Calculated properties

We ran HSE06 on a chemically disordered alloy of Al0.625Mo0.375N (space group P63mc) and found that its calculated band-gap energy is 0.65 eV.

We ran r²SCAN with HSE06 band edges on Al_Zn in tetragonal Zn2TiO4 (4a site at (0, 0.24, 0)) (remark: further charges may be stable) and found that its zero-phonon energy for hole capture at a centre of charge 0 is 3.54 eV, its lattice reorganization energy λ (h⁺ capture, initial q = 0) is 0.76 eV, its average phonon energy for hole capture in charge state 0 is 69 meV, its lower-bound estimate of the Huang–Rhys parameter S for hole trapping in charge state 0 is 11.1, its classical activation energy for non-radiative capture of a hole by the defect with charge 0 is 2.54 eV and its peak photon energy emitted if hole capture by the 0 charge state is radiative is 2.78 eV.

We ran r²SCAN on the (100) surface of NaNdO2 (space group I41/amd) (ending in NaNdO2 over NaNdO2) (remark: 4f levels left out) and found that its energy of occupied surface states above the valence band maximum is 0.26 eV, its E_CBM − ESS (lowest unoccupied surface state) is 0.44 eV and its mean tensile surface stress (τ11 + τ22)/2 is 1.4 N/m.

When InCl (space group Cmcm) is calculated with r²SCAN+rVV10, the basal spacing of the crystal is 6.06 Å and the min. interlayer contact length is 3.42 Å.